Calculated properties

A Br atom (in Br3Si; bonded to Si) of reacted SiBr4 (split into Br3Si (on Cu) and Br (on Cu)) on bare Cu(111) (coverage 1.14 per nm²) was studied in PBEsol ΔSCF on r2SCAN+rVV10 geometries (remark: its lab check passed, but had no case like this; other products may be lower), where its core-level Br 3d5/2 binding energy (from the Fermi level, calibrated to one measured line) equals 69.12 eV.
Within RPBE ΔSCF on r2SCAN+rVV10 geometries, a Br atom (in BrSi; bonded to Si) of reacted SiBr4 (split into BrSi (on Ru) and 3 × Br (on Ru)) on Ru(0001) (clean surface) (adsorption density 0.99 nm⁻²) (remark: its lab check passed, but had no case like this; other products may be lower) is found to have a core-level Br 3d5/2 binding energy (from the Fermi level, calibrated to one measured line) of 69.17 eV.
Within HSE06 ΔSCF on r2SCAN+rVV10 geometries, a Br atom (no bond to the surface; accepting 3 H bonds from O) of reacted HBr (split into Br (with no bond to the surface) and H (on O)) on amorphous Al2O3 with 7.2 OH per nm² (coverage 0.90 per nm²) (remark: its lab check passed, but had no case like this; one small patch, and a learned potential made the glass; the surface is metastable, as it has a lower form; other products may be lower) is found to have a core-level Br 3d5/2 binding energy (from the vacuum level of the adsorbate-free surface, calibrated to one measured line) of 73.47 eV.
A Br atom (bonded to H, and to Hf of the surface; donating an H bond to O) of intact adsorbed HBr on hydroxylated m-HfO$_2$($\bar{1}$11) with terminal and bridging OH coverages of 2.3 and 2.3 nm⁻² (adsorption density 0.76 nm⁻²) was studied in PBEsol ΔSCF on r2SCAN+rVV10 geometries (remark: its lab check passed, but had no case like this; at best metastable, as a reacted form is lower), where its core-level Br 3d5/2 binding energy (from the vacuum level of the adsorbate-free surface, calibrated to one measured line) equals 74.98 eV.